First-principles data

formula, space group, case, functional, remark, result
amorphous In-Zn mixed oxide with a molar In-to-Zn ratio of 2:1, -, "O atom (bonded to 2 In and 1 Zn; 3.21 Å from the defect) at an O vacancy holding one H (charge +1; as H on metal; the missing O was bonded to 3 In and 1 Zn; nearest metals Zn at 1.8 Å, In at 2.1 Å, In at 2.3 Å, In at 2.6 Å and In at 3.4 Å)", DFT (r2SCAN), such values missed their lab check; a learned potential made the glass, nuclear quadrupole coupling constant C_Q of ¹⁷O 2.81 MHz; asymmetry ηQ of the quadrupole coupling tensor 0.06
free-standing (101) slab of polar orthorhombic (Pca21) HfO2 with 6 cation layers, -, "P along c, 1 F⁻ adsorbed on the P+ surface and 1 F substituting for O on the P− surface per 36 Å²", one-shot HSE06 on r2SCAN+rVV10 orbitals and geometries, not checked against measurements; the k-mesh can miss a band edge, ionisation potential at the positive polar surface 7.87 eV; ionization potential (IP) of the negative polar face 8.28 eV; EA (positive polar face) 2.39 eV; electron affinity (negative polarization face) 2.80 eV; calculated bandgap energy (counting any surface states) 5.5 eV
"Mo_2/α-cristobalite SiO2(101), F coverage 4.9 per nm²", -, "most stable configuration found, no reaction with the surface", DFT (PBEsol), the same calculation in r2SCAN+rVV10 missed its lab check; rests on an intact structure that is metastable against reacting with the surface, energy gain per atom on clustering of isolated adatoms (positive if clustering is favourable) 2.33 eV; detachment energy of one atom to an isolated adatom 4.65 eV
amorphous Si3N4 with 4.3 NH2 and 4.3 NH per 100 Å² of surface, -, "reaction imidazole → N2C3H3* + H* (by N-H scission, opening one of the surface's Si-N bonds), 1.16 nm² of surface per supercell", ωB97M-V//r2SCAN+rVV10, r2SCAN+rVV10 missed its lab check on barriers; its edge-sharing tetrahedra may be unusually reactive; one patch of a glass that a learned potential made; the slab has a lower form, activation barrier from the adsorbed state 1.18 eV; transition-state energy referenced to the reactants at infinite separation 0.22 eV
corundum (alumina), -, "substitutional Hf on the Al site, defects of charge +1, no scattering by free electrons or holes, mean over crystal directions", r2SCAN + T-matrix and Boltzmann transport, this method missed its lab check on dopants that give free carriers; the defect's scattering is probably a little low; may not be converged in the phonon mesh, defect concentration for a 10% reduction in lattice thermal conductivity at room temperature 1.3e+19 cm⁻³; defect concentration for a 50% reduction in lattice thermal conductivity at room temperature 2.6e+20 cm⁻³
HZO, "Pc, no. 7", "diffusion of interstitial C, an ordered alloy, path: the lowest for long-range travel along one line, charge -2", DFT (PBEsol), a rival form or path lies close; not checked against measurements, "minimum eigenvalue of ΔPij = Pij(saddle) − ⟨Pij(ground state)⟩, averaged over orientations, P being the elastic dipole tensor (positive for expansion) -12.3 eV; ΔP2 (ΔP1 ≤ ΔP2 ≤ ΔP3), principal values of the saddle-point elastic dipole minus the orientation-averaged ground-state dipole, positive = expansive -4.5 eV; largest principal value of the saddle-point elastic dipole tensor relative to the orientationally averaged ground-state dipole tensor (positive for lattice expansion) 6.9 eV"
low-density amorphous structure of InGaZnO4 at 5.53 grams per cubic centimetre, -, "O atom (neighbours Ga at 1.84 Å (which has 4 O), Zn at 1.98 Å (4 O), In at 2.17 Å (5 O), Ga at 2.27 Å (5 O)), undefected host, quenched structure no. 1, broadening width 1 eV, energies corrected to reproduce the experimental peak in ZnO", LAK with a full core hole on r2SCAN geometries, not checked against measurements; a learned potential made the glass, O K-edge absorption cross section at the 1st of 3 peaks 1.13 Mb; oxygen K-edge photoabsorption cross section at peak 2 of 3 0.57 Mb; σ_abs at the 3rd of 3 O K-edge peaks 0.63 Mb
zinc-blende SiGe, F-43m, "interstitial B, an ordered alloy, net spin 0 μB at charge +1 and 1 μB at charge 0, in a metastable form at charge 0", DFT (r2SCAN), one charge is never the lowest (negative U); such values missed their lab check, "PL FWHM (0 K, hole capture, initial charge 0) 0.17 eV"
tungsten disilicide, "I4/mmm, no. 139", "freestanding 0.68 nm thick membrane with (110) surface orientation, made, 3 layers of atoms, upper face decorated with ordered nitrogen adatoms at an areal density of 5.6 nm⁻²", RPBE on rescaled r2SCAN geometries, -, N(EF) per atom of the conductor 0.710 states/(eV atom)
YAG (YAG), -, "substitutional Ge on the Al site, at the 24d position, 4 × O at ⟨d⟩ = 1.77 Å, all Δμ = 0 relative to the elements", r2SCAN with HSE06 band edges, not checked against measurements, formation energy for EF in the middle of the band gap 3.65 eV; equilibrium charge state for a mid-gap Fermi level 1 e
the gas-phase reaction AsH2(OMe) → AsH3 + HCHO, -, -, CCSD(T)//PBE0-D3(BJ), not checked against measurements, ΔH(298 K) of reaction 57.9 kJ/mol
third transition state in the aqueous cleavage of the Sn-O bond of Sn(OH)3-OSn(OH)3 (a cluster model of SnO2) by H2O2 (keeping its O-O bond), -, "3 further explicit waters, etchant at 1 mol/L, a path on which the metal first binds the new group; at this point: Sn-O breaks", B3LYP-D4/C-PCM, -, Sn(central)–O(leaving) bond length 3.203 Å; magnitude of the imaginary frequency ν‡ 55 1/cm
Si-N cleavage reaction in silicon nitride wet etching by aqueous OH⁻ (model cluster Si(NH2)2F-NHSiH3), -, "4 added explicit waters, c(etchant) = 1 mol/L, along the associative path", PBE0-D3(BJ)/SMD//B3LYP-D4, "this method missed its lab check; in ωB97M-V/SMD it lies below a neighboring minimum, so is no barrier from that side", Gibbs free energy of TS3 (Si-N bond cleavage and H transfer) relative to the separated reactants at 25 °C 18.4 kJ/mol
amorphous In-Ga-Zn-O (In:Ga:Zn = 3:2:1), -, "O atom (bonded to 1 In, 2 Ga and 1 Zn; 3.17 Å from the defect) at an O vacancy holding one H (charge +1; as H on metal; the missing O was bonded to 2 In and 2 Ga; nearest metals In at 2.0 Å, Ga at 2.3 Å, In at 2.3 Å, Ga at 2.4 Å and In at 2.9 Å)", DFT (r2SCAN), "not checked against measurements; a learned potential made the glass; without the cell's charged background, about 0.2 eV higher per unit of positive charge; with the core hole its sign may differ", "initial-state chemical shift of the O 1s binding energy from its mean in the defect-free film -0.46 eV; O 1s binding energy shift without final-state effects, relative to the same atom in the absence of the defect 0.13 eV"
polar orthorhombic HfO2 (space group 29) with cation-site Ba at 3.12% and compensating O vacancies on 1.56% of the O sublattice, -, "biaxially strained (+1%) (111) film, one Hf31BaO63 special quasi-random supercell, monodomain state, direction 1 the long axis and direction 3 the polar axis, with P measured from fluorite", r2SCAN+rVV10, not checked against measurements, elastic constant C11 354 GPa; elastic constant C22 372 GPa; elastic constant C33 376 GPa; elastic constant C23 118 GPa; elastic constant C13 99 GPa; elastic constant C12 127 GPa
"C40 NbSi2(0001) with a flat, clean surface", -, primitive surface unit cell, DFT (r2SCAN), not checked against measurements, probability of electron reflection into another band 0.10